Simulation summary

Crystal & Space group & Case & Functional & Remark & Result \\
\hline
amorphous In-Ga mixed oxide with a molar In-to-Ga ratio of 1:5 & - & Ga atom (bonded to 5 O; 3.96 Å from the defect) at an O vacancy holding one H (charge -1; as H on metal; the missing O was bonded to 1 In and 2 Ga; nearest metals In at 1.9 Å, Ga at 2.0 Å, Ga at 2.8 Å, Ga at 3.5 Å and Ga at 3.6 Å) & r²SCAN & not checked against measurements; a learned potential made the glass; it may ionize in a larger cell; metals trap two of the electrons, and in HSE06 such forms are almost never as stable as charge +1; without the cell's charged background, about 0.2 eV higher per unit of positive charge; with the core hole its sign may differ & initial-state gallium 1s core-electron binding energy minus its mean value in the film without defects -0.22 eV; initial-state gallium 1s core-electron binding energy minus that of the same atom without the defect -0.24 eV \\
Si dangling bond with N_3 back-bonding and an added H, near the Si3N4/Al0.25Ga0.75N interface on the polar faces & - & 1.0 Å into the amorphous Si3N4 from interface 2, the N face, (000-1), of Al0.25Ga0.75N against Si3N4 & HSE06 & one site in one model & total spin moment in charge state 0 0.00 μ_B \\
initially clean Ir(100) after adsorption of 27.2 F atoms per nm² & - & reaction HF(g) → F(surface) + 1/2 H2(g), 1.18 nm² cell & r2SCAN+rVV10 & this method missed its lab check; a rebuilt layer, which a real surface needn't reach & average reaction energy from zero to this coverage 0.51 eV \\
single Ta adatom at a type-A step edge (square microfacet) of Pd(111) & - & - & PBEsol & the adatom is metastable, as it's lower once it enters or rearranges the surface & E(step foot) − E(terrace) -1.662 eV \\
outward diffusion of S at the stepped Mo(321) surface & - & 1.8 S atoms/nm², from its most stable site 2.15 to 4.3 Å deep to that on the surface & rev-vdW-DF2 & not checked against measurements; metastable, as a structure with a displaced host atom lies over 1 eV lower; the saddle leads to a state with a displaced host atom; not the effective barrier, as the route passes a lower minimum that would trap the atom & energy of the saddle point relative to the starting site, without zero-point energy 0.19 eV \\
ruthenium-doped 2H-MoTe2 (P63/mmc) at a doping level of 5.4×10²⁰ atoms/cm³ (4.17% Mo-site substitution) & - & bulk layered crystal, periodic array of neutral dopants, at the undoped r2SCAN+rVV10 lattice, site symmetry mm2, no spin-orbit coupling & r2SCAN on r2SCAN+rVV10 geometries & not checked against measurements; another form is close in energy, and other methods may prefer it & shift of the lowest VBM sublevel (doped − undoped) -0.061 eV; Bloch spectral weight of the lowest level of the split VBM 85 %; dopant-induced energy shift of the second-lowest-lying state split from the valence-band edge 0.213 eV; share of the valence-band-edge spectral weight in the second-lowest split level 10 % \\
fluorine interstitial (F_i) in amorphous Ga-Zn oxide with Ga:Zn = 1:2 & - & at a site where it rests at charge -1 as a fluoride ion, with F bonded to Ga at 1.92 Å, Zn at 2.25 Å, Zn at 2.31 Å, Fermi level at the conduction band minimum, against ½F2 & DD-PBE0 & a learned potential made the glass; not checked against measurements; one site in one model; includes a lasting rearrangement of the glass & formation energy of the defect in the -1 charge state -3.66 eV \\
Cl-adsorbed Si(111) (θ = 1.3 Cl/nm², clean starting surface: 2×2 with adatoms and rest atoms) & - & reaction 1/2 Cl2(g) → Cl(surface), 1.53 nm² cell & r2SCAN+rVV10 & this method missed its lab check on metals & average reaction energy from zero to this coverage -2.78 eV \\
bixbyite In2O3 & Ia-3 & Be on In's site, charge -1, C1 symmetry, local vibrational mode: the 2nd highest of 3 found about its light atoms & r²SCAN & its lab check passed, but had no case like this & harmonic frequency 726 cm^-1; ω_harm (¹⁶O→¹⁸O, one O at 1.62 Å from defect Be) 719 cm^-1 \\
Sn diffusion in Cu (bulk) & - & - & r²SCAN & this method missed its lab check & Em(Sn_Cu–V_Cu) 0.86 eV \\
thermal ALD of TiSi2 on Si-terminated C49-TiSi2(021) (axes a < c < b) from TiCpCl3, then SiCl4, then H2 & - & doses: 10 Pa for 2 s then 100 Pa for 10 s then 100 Pa for 10 s, with 5 s purges & a mean-field microkinetic model on rev-vdW-DF2 (worse than guessing on published processes) & this model missed its lab check; the model has no sink for the precursor's carbon, so any that stays limits growth; no growth of TiSi2, with solid TiC favoured; that may be false, as this functional puts deposition too far uphill & net GPC (Si, 100 °C) 0.00 atoms/nm²; net GPC (Ti, 100 °C) 0.00 atoms/nm²; net GPC (Si, 200 °C) 0.00 atoms/nm²; net GPC (Ti, 200 °C) 0.00 atoms/nm²; net GPC (Si, 300 °C) 0.00 atoms/nm²; net GPC (Ti, 300 °C) 0.00 atoms/nm² \\
amorphous In-Ga-Zn-O (In:Ga:Zn = 1:1:4) & - & O atom (bonded to 1 Ga and 3 Zn at 1.83 to 2.39 Å), defect-free, quenched sample 5 & HSE06 on r2SCAN geometries & such values missed their lab check; a learned potential made the glass; the sign means little, as η is near 1 & ¹⁷O QCC (C_Q) -3.73 MHz \\
first transition state for breaking the Si-N bond of the cluster SiF3-N(SiH3)2 (modelling silicon nitride) by acid hydrolysis with H3O⁺ in water & - & 6 further explicit waters, etchant at 1 mol/L, associative path; at this point: Si-O forms & B3LYP-D4/C-PCM & - & d(Si–N) for the bond to the leaving group 1.692 Å; magnitude of the imaginary vibrational frequency 123 cm^-1; silicon–oxygen separation along the forming bond 2.300 Å; angle of the bond being formed to the leaving-group bond 88 degrees \\
Pca2₁ ZrO2 with an uncompensated oxygen-vacancy concentration of 1.56% of the O sublattice & - & (001) film at 0% biaxial strain, Zr32O63 cell, lowest unconstrained path found for polarization reversal in 32 formula units & HSE06 on r2SCAN+rVV10 geometries & not checked against measurements; a path that begins at a vacancy wasn't tried & polarization switching barrier 38.1 meV per formula unit \\
amorphous In-Zn mixed oxide with a molar In-to-Zn ratio of 1:1 & - & O atom (neighbours In at 2.10 Å (which has 6 O), In at 2.14 Å (5 O), In at 2.15 Å (6 O); 2.86 Å from the defect) at interstitial H (charge -1; as H on metal; nearest metals Zn at 1.6 Å, In at 1.9 Å, Zn at 2.2 Å, In at 3.2 Å and In at 3.2 Å) & HSE06 on r2SCAN geometries & such values missed their lab check; a learned potential made the glass; usually not the lowest form at this charge & ¹⁷O QCC (C_Q) 5.63 MHz; ηQ 0.36 \\
monoclinic ZrO2 & P21/c & N on O's site next to Ta on Zr's site, charge +1, spin 1/2, on the O site with 3 Zr at a mean 2.09 Å, about C1 symmetry, nucleus: Zr with 6 O at 2.06 to 2.25 Å and 1 N at 2.18 Å, 2.18 Å from the atom with the most spin & HSE06 & hardly checked against measurements for such a metal; this charge is never the stable one; the isotropic part lacks core polarization & ⁹¹Zr anisotropic hyperfine coupling constant b (A∥ = a + 2b) -1.37 MHz \\
a free-standing (011) film of 8 cation layers cut from polar orthorhombic (Pca21) Hf0.5Zr0.5O2 & - & polar axis c, Hf and Zr in alternate planes, with 3 HCl taken up on each face per 37 Å² cell & PBEsol on r2SCAN+rVV10 geometries & not checked against measurements; includes the effect of the field from its faces' net charge; the bare film is only metastable; it may have no barrier to the lower form; only metastable & reaction energy per HCl taken up by the bare film (negative if exothermic) -1.393 eV \\
amorphous In-Ga mixed oxide with a molar In-to-Ga ratio of 1:2 & - & In atom (bonded to 6 O; 3.90 Å from the defect) at an O vacancy holding one H (charge -1; as H on metal; the missing O was bonded to 3 Ga; nearest metals Ga at 1.6 Å, In at 2.2 Å, Ga at 2.3 Å, Ga at 2.9 Å and Ga at 3.4 Å) & HSE06 on r2SCAN geometries & such values missed their lab check, which had only other elements; a learned potential made the glass; metals trap two of the electrons, and in HSE06 such forms are almost never as stable as charge +1 & ¹¹⁵In quadrupolar coupling constant C_Q -149 MHz \\
a-Si:H supercell of composition H12Si108 (hydrogen atomic fraction 10%) & - & reaction Si-H + H2S → Si-SH + H2 of one molecule with one Si-H bond, at one 1.49 Å bond picked as typical, with the attacked Si bonded to 2 H and 2 Si, and the leaving H to 1 Si, with the molecule beside it, before it reacts & r2SCAN+rVV10 & a learned potential made the glass & interatomic distance from the attacked Si center to the leaving-group H 1.48 Å; separation between the Si under attack and the incoming molecule's S 3.48 Å; distance d(S–H) between the molecule's S and the H being transferred 1.35 Å; internuclear distance r between the leaving and transferred H atoms 2.14 Å \\
rutile (titanium dioxide) & - & Ti-site Al complexed with O-site F, charge +1, spin 1/2, about C1 symmetry, nucleus: Al with 5 O at 1.85 to 1.94 Å and 1 F at 1.92 Å, part of the defect, 1.94 Å from the atom with the most spin & PBEsol on HSE06 geometries & the sign means little, as η is near 1 & e²qQ/h of ²⁷Al 3.69 MHz \\
cyclo[C(CH)CCCHCH] adsorbed on Al-terminated D023-ZrAl3(110) & - & - & optB88-vdW//rev-vdW-DF2 & the same calculation in rev-vdW-DF2 missed its lab check & E_form using CH4 gas and H2 gas as references 6.95 eV \\
freestanding (100)-oriented HfO2 thin film 6 cation layers thick, cut from the ferroelectric orthorhombic Pca2_1 phase & - & polar axis c, 1×2 cell, bare, doped with 1 Ba for Hf and 1 O vacancy per 51 Å² cell, dopants in the outermost cation layer & r2SCAN+rVV10 & not checked against measurements; the doped film is only metastable; the k-mesh can miss a band edge & ionisation potential of the dopant-side surface 5.72 eV; E_vac − E_VBM at the far surface 7.67 eV; E_vac − E_CBM at the surface near the dopants 2.09 eV; χ (surface far from the dopants) 4.04 eV; calculated energy gap (counting any surface states) 3.63 eV \\
amorphous In-Ga oxide (In:Ga = 2:1) & - & O atom (bonded to 4 In; to 3 In without the defect; 1.92 Å from the defect) at an O vacancy (charge +2; the missing O was bonded to 4 In; nearest metals In at 2.3 Å, In at 2.4 Å, In at 2.5 Å, In at 2.8 Å and In at 3.0 Å) & HSE06 on r2SCAN geometries & such values missed their lab check; a learned potential made the glass & ¹⁷O QCC (C_Q) -3.66 MHz \\
orthorhombic Mo2C (dimolybdenum carbide) & Pbcn & N interstitial, most stable site, N takes a site of C and pushes that atom out, N next to 6 Mo and 1 C, host C displaced off the lattice sites, N taken from NH3 with release of H2 & r²SCAN & not checked against measurements; the lowest interstitial has a host atom off its site, which may take a high barrier to reach; in the undisturbed crystal it would dissolve less, bind to vacancies more strongly and perhaps move faster & solution energy E_sol excluding zero-point energy 1.62 eV; E_sol (with ZPE) 1.20 eV \\
amorphous Ga-Zn mixed oxide with a molar Ga-to-Zn ratio of 1:1 & - & O atom (bonded to 2 Ga and 1 Zn at 1.82 to 1.97 Å), defect-free, quenched sample 8 & HSE06 on r2SCAN geometries & such values missed their lab check; a learned potential made the glass & ¹⁷O QCC (C_Q) 5.89 MHz \\
α-cristobalite SiO2(101) surface with 4.9 single silanol groups per nm² & - & I atom (in a molecule with no bond to the surface; bonded to 5 F) of intact adsorbed IF5, coverage 0.61 per nm² & r2SCAN ΔSCF on r2SCAN+rVV10 geometries & its lab check passed, but had no case like this & I 3d5/2 core-level binding energy (CLBE, from the surface's pre-adsorption vacuum level, aligned to one measured peak) 632.42 eV \\
amorphous In-Ga-Zn-O (In:Ga:Zn = 1:4:1) & - & Zn atom (bonded to 5 O; 3.44 Å from the defect) at an O vacancy holding one H (charge +1; as H on metal; the missing O was bonded to 2 Ga and 1 Zn; nearest metals Ga at 1.9 Å, Ga at 1.9 Å, Zn at 2.3 Å, Zn at 3.6 Å and Zn at 3.7 Å) & HSE06 on r2SCAN geometries & such values missed their lab check; a learned potential made the glass & ⁶⁷Zn NMR quadrupolar coupling parameter C_Q 24.2 MHz \\
atomic H adsorbed on Ni/Si-terminated NiSi(111) precovered with 1.3 iPr-amd per nm² & - & 1.54 nm² cell, iPr-amd: N,N'-diisopropylacetamidinate & rev-vdW-DF2 & - & shortest H-Si distance (adsorbate H, surface Si) 1.51 Å \\
hexagonal Os (osmium) & P6_3/mmc & Ag diffusion by exchange with a vacancy, on Os's site, paired with a vacancy of Os & r²SCAN & - & Bader charge on Ag at the saddle point -0.01 e; transition-state silver magnetic moment 0 μ_B; V_rel (saddle point) 1.7 Å3; nearest silver-osmium distance at the transition state 2.69 Å \\
V_S–F complex near the a-SiO2/1L-MoS2 interface & - & 1.5 Å into the monolayer MoS2 from interface 1 & HSE06+D3(BJ) & one site in one model; a broken-symmetry spin state; not checked against measurements & Eb(F) at constant q = -1 (vs. free F atom, Eb > 0 means bound) 3.79 eV; Eb relative to an isolated F atom (positive if bound), EF at the conduction-band minimum of monolayer MoS2 3.79 eV \\
gas-phase reaction Mo(cyclo[CH2CHCHCHCHCHCH])(CO)2 + Si(OH)(CH3)(OSiH3)2 → MoH(cyclo[CH2CHCHCHCHCHCH])(OSi(CH3)(OSiH3)2)(CO)2 & - & second reactant: a molecular model of a silanol beside a methyl; surface modeled: a low-k organosilicate & ωB97M-V//ωB97X-D3(BJ) & not checked against measurements; the path may end in a higher isomer of the product & heat of reaction ΔH at 298 K -89.0 kJ mol⁻¹; Gibbs free energy change for the reaction at 100 °C and 1 bar -8.4 kJ mol⁻¹; Gibbs free energy change for the reaction at 200 °C and 1 bar 14.3 kJ mol⁻¹; Gibbs free energy change for the reaction at 300 °C and 1 bar 36.9 kJ mol⁻¹; Gibbs free energy change for the reaction at 400 °C and 1 bar 59.6 kJ mol⁻¹ \\
hexagonal lanthanum oxide & - & La-site Al complexed with a H interstitial, charge +1 & r²SCAN & - & net atomic charge from Bader analysis for one O atom 3.5 Å from the center of the defect -1.41 e; average Bader charge of 2 La atoms 3.6 Å from the defect center 2.11 e; average Bader charge of 2 O atoms 3.7 Å from the defect center -1.36 e; average Bader charge of 2 La atoms 3.8 Å from the defect center 2.09 e; net atomic charge from Bader analysis for one La atom 3.9 Å from the center of the defect 2.11 e; net atomic charge from Bader analysis for one La atom 4.5 Å from the center of the defect 2.09 e \\